Calculated properties

Within harmonic transition-state theory on r2SCAN+rVV10//rev-vdW-DF2, the reaction Pt(CH3)3(Cp)* → Pt(CH2)(CH3)2(Cp)* + H* on Pt(111) (remark: the same calculation in rev-vdW-DF2 missed its lab check on barriers; an adsorbate's ring lies on the surface, and has nearly left its metal) is found to have a log10 kb (s⁻¹ per site, unit coverages) at 300 °C of -10.8.